Computed values

thallium lead sulfide Tl2Pb2S3 (space group #12) by DFT (LDA) → formation energy -0.48 eV per atom
NiSe6IBr (space group #1) by PBE0 (remark: doubtful: it includes the strain energy of another functional's geometry) → energy of mixing from NiSe6Br2 and NiSe6I2 in the P-1 structure 1.809 meV/atom
Rb2TeCl4I2 (space group I4/mmm), at 4.5 GPa by DFT-PBEsol → static dielectric constant 10.4
Ca2AuZn2 (space group Immm) by DFT-HSE06 → elastic Debye temperature 237.9 K